First-principles data

* ordered Ta0.5Nb0.5C (P4/mmm, #123): RPBE near-Fermi-level density of states (DOS, window half-width ≈ 0.2 eV) 0.344 states/eV per atom, average band velocity magnitude at EF 8.456 10⁵ m/s, shear modulus (VRH average) 195.3 GPa, Young's modulus E in the Hill approximation 483.3 GPa, single-crystal elastic constant C11 551.6 GPa, single-crystal elastic constant C12 218.8 GPa
* Rh2O3(II)-type Ga2O3, biaxial ε∥ = +2.4%, (001) plane: HSE06@PBE calculated band gap 3.6 eV [experiment: unstrained Ga2O3 (C2/m): band gap 4.9 eV (bulk)]
* Sn2GeSe3 (P-3m1), +1.5% shear strain between [11-20] and [0001]: RPBE elastic strain energy 0.823 meV per atom, τ_shear 0.635 GPa
* Nb (Im-3m): PBE incompressibility 172 GPa [experiment: bulk modulus 170.2 GPa (bcc)]
* cubic Li2S: r2SCAN+D3(BJ) mh* (harmonic average over directions) 0.737 m_e, shear modulus (VRH average) 36.18 GPa, Young's modulus E in the Hill approximation 85.05 GPa, single-crystal elastic constant C11 89.31 GPa, single-crystal elastic constant C12 20.84 GPa
* ordered Si0.5Sn0.5 (Cm, #8), under uniaxial strain of -0.75% in the [010] direction: PBE near-Fermi-level density of states (DOS, window half-width ≈ 0.2 eV) 0.070 states/eV per atom, elastic strain energy 0.516 meV per atom, applied uniaxial stress (σ > 0 for tension) -0.696 GPa
* Rb2V2O5F2 (C2/c, #15): PBE+U E_f -2.6 eV/atom
* BiSbTe3, isolated sheet: HSE06@PBE electron affinity (EA) 4.1 eV
* Ga4TeSeS2 (P3m1, #156): PET-MAD-S 1.6+D3(BJ) (machine-learned potential) (remark: without LO-TO splitting) highest phonon wavenumber at q = 0 (without LO–TO splitting) 335 cm⁻¹
* MoWSSe3 (P3m1, #156), uniaxial strain ∥ [0001]: +3%, transverse dimensions constant: GLLB-SC electron effective mass m* 0.74 m_e
* InGa2ScN4 (P3m1, #156): BLYP calculated band gap 1.3 eV
* LaY5Al2O12 (Cm, #8): SevenNet-0 (machine-learned potential) average volume per atom 14 Å³ per atom
* Pb2FeHgO4 (P4/mmm, #123): PET-OMat-S (machine-learned potential) lowest optical-branch frequency at the BZ center (negative for an imaginary mode) -105.8 cm⁻¹
* Zr3S4 (Cmmm, #65): PBE longest Zr bond length in the first coordination shell 2.667 angstrom
* HfCl3 (P-31m): rVV10 (remark: doubtful: it includes the strain energy of another functional's geometry) E_f -1.8 eV/atom [experiment: HfCl3 (phase not stated): formation enthalpy -778 kJ/mol, or -2.02 eV/atom]
* PtPdSi2 (Pmc21, #26), under uniaxial strain of +1% in the [001] direction: r2SCAN longest Pd bond length in the first coordination shell 2.920 angstrom, avg. transverse strain εT -0.297 %
* MgAg2 (Cmcm, #63): PET-OMat-S (machine-learned potential) total energy with respect to the Fd-3m structure -108.8 meV per atom
* CrSBr (Pmmn), at 6 GPa: vdW-DF-cx lowest optical-branch frequency at the BZ center (negative for an imaginary mode) 77.27 cm⁻¹
* Zn3SeTe2 (P3m1, #156): PBE+D3(BJ) incompressibility 53 GPa
* ThCu2Sn2 (P4/nmm, #129): optB88-vdW near-Fermi-level density of states (DOS, window half-width ≈ 0.2 eV) 0.297 states/eV per atom
* Cu2GaScO4 (P-3m1, #164), lattice parameters set to Cu2GaAlO4 values: PBEsol (remark: without LO-TO splitting) highest phonon wavenumber at q = 0 (without LO–TO splitting) 836 cm⁻¹
* CaSrO4 (I422), on the lattice of BaSrO4: GW (G0W0@PBE) calculated band gap 4.6 eV
* ordered ZnS0.5Se0.5 (R-3m, #166): PBEsol calculated band gap 0.0 eV
* ReTiS2Se2 (P3m1, #156): rev-vdW-DF2 near-Fermi-level density of states (DOS, window half-width ≈ 0.2 eV) 0.784 states/eV per atom, spin polarisation of the electronic states near the Fermi level 44.35 %, maximum site-projected spin moment 0.584 μB
* B2 AlNi (Pm-3m, #221): PBE near-Fermi-level density of states (DOS, window half-width ≈ 0.2 eV) 0.425 states/eV per atom, average band velocity magnitude at EF 7.260 10⁵ m/s
* Pb2HfTiO6 (Pmm2, #25): PBEsol calculated band gap 2.3 eV
* InAlN2 (P3m1), -1% uniaxial strain along [0001]: HSE06@PBE calculated band gap 2.0 eV [experiment: Al0.5In0.5N (alloy, wurtzite, P63mc): optical gap 2.56 eV (film, sputtered on sapphire, degenerate n-type 10^20-10^21 cm-3, Burstein-Moss shifted)]
* cubic double perovskite Sr2MnWO6: HSEsol calculated band gap 1.7 eV
* InGaPAs (P3m1, #156), biaxial ε∥ = -0.8%, (0001) plane: MACE-MPA-0 (machine-learned potential) elastic strain energy 1.262 meV per atom, mean in-plane stress σ∥ (positive = tensile) -1.006 GPa
* ordered Sn0.125Si0.875C (Cm, #8), strained +1.5% in shear between [001] and [010]: GFN1-xTB (tight binding) calculated band gap 2.2 eV
* NiAg (R-3m, #166): PBE a-axis length 2.742 angstrom, lattice parameter c 13.22 angstrom, ρ 9.643 g/cm^3, avg. NN distance rNN 2.713 angstrom
* SrFe2ZrO6 (P4/mmm, #123): MACE-MPA-0 (machine-learned potential) average volume per atom 12 Å³ per atom